First-principles data

Compound	Space group	System	Theory	Remark	Result
tetragonal FeRhNi₂	I4/mmm, tetragonal	-	PET-OMat-S (machine-learned potential)	-	volume 12.1 Å³/atom
tetragonal Cs₂TaOCl₅	I4mm, tetragonal	neutral Cs vacancy (V_Cs), relative to the pure elements, supercell of 36 atoms	rev-vdW-DF2	doubtful: it includes the strain energy of another functional's geometry	defect formation energy 5.74 eV